Calculated properties

When magnesium on the aluminum site adjacent to a vacant oxygen site in theta-alumina (charge 0, spin 1/2, on the O site with 3 Al at a mean 1.83 Å and the Al site with 6 O at a mean 1.93 Å, about C1 symmetry, nucleus: Al with 3 O at 1.74 to 1.78 Å, with the most spin) is calculated with PBEsol on HSE06 geometries (remark: this charge is never the stable one), the ²⁷Al quadrupolar coupling constant is 8.88 MHz and the N↑ − N↓ in the atom's Voronoi cell is 0.429 electrons.
We ran HSE on magnesium on the aluminum site adjacent to magnesium on the aluminum site in 2H-aluminum nitride (charge +1, spin 3/2, about C1 symmetry, nucleus: Al with 4 N at 1.86 to 1.91 Å, 3.74 Å from the atom with the most spin) and found that its ²⁷Al quadrupolar coupling constant is 5.38 MHz, its electric field gradient asymmetry parameter is 0.52, its N↑ − N↓ in the atom's Voronoi cell is -0.002 electrons, its Ns↑ − Ns↓ in the atom's PAW sphere is -0.003 electrons, its integrated p spin density inside the atomic PAW sphere is -0.003 electrons and its atomic d spin population ρd (PAW sphere) is 0.005 electrons.